When NH_ads on ruthenium (10-15) is calculated with rev-vdW-DF2, the shortest bond from adsorbate N to surface Ru is 2.02 Å and the N-H bond length within the adsorbate is 1.03 Å.
When the NO/RuAl(110) adsorption system with a bare substrate (molecular adsorbate, areal density 1.00 nm⁻²) is calculated with vdW-DF2 (remark: at best metastable, as a reacted form is lower in r2SCAN+rVV10), the shortest bond from adsorbate N to surface Ru is 1.80 Å.
We ran r²SCAN+rVV10 on benzotriazole adsorbed on bare RuO2(110) (molecular adsorbate, areal density 0.85 nm⁻²) (remark: the slab's magnetism is unchecked; the slab's magnetism is probably much exaggerated; at best metastable, as a reacted form is lower in r2SCAN+rVV10) and found that its shortest bond from adsorbate N to surface Ru is 2.11 Å, its largest change in N-N bond length on adsorption is 0.036 Å and its largest change in C-N bond length on adsorption is -0.013 Å.